We ran DFT (r2SCAN) on the neutral Se vacancy (next to 3 Cd and 1 Zn) in ZnCdSeTe [No. 8] (24-atom cell) and found that its average displacement of first-nearest-neighbor atoms away from the defect site is -0.213 Å and its maximum host-atom displacement Δr_max is 0.928 Å.